| compound | space group | case | functional | RPBE energy above the lower-energy polymorph in the attempt's report [meV atom⁻¹] |
|---|---|---|---|---|
| Ba₂Pd₂Sn | C2/c | compare: structure | RPBE against the same structure | 38 |